DFT results

formula, symmetry, system, functional, remark, isotropic hyperfine coupling constant of ¹⁷⁷Hf [MHz], ¹⁷⁷Hf anisotropic hyperfine parameter b (A∥ = a + 2b) [MHz]
HfO2, Pca21, "N on O's site next to Sc on Hf's site, charge +3, spin 1/2, on the O site with 3 Hf at a mean 2.10 Å, about C1 symmetry, nucleus: Hf with 6 O at 2.04 to 2.23 Å and 1 N at 2.30 Å, 2.3 Å from the atom with the most spin", PBEsol on HSE06 geometries, the electron may be partly the host's own; the isotropic part lacks core polarization, -6.92, 0.90
ordered Hf0.5Zr0.5O2, Pc, "pair made of Sc substituting for Hf and Sc substituting for Hf (Sc(Hf)–Sc(Hf)), polar orthorhombic phase, Hf and Zr in alternate (001) planes, charge -1, spin 1/2, about C1 symmetry, nucleus: Hf with 7 O at 2.03 to 2.28 Å, 4.67 Å from the atom with the most spin", r2SCAN on HSE06 geometries, this charge is never the stable one; the isotropic part lacks core polarization, 5.01, 1.33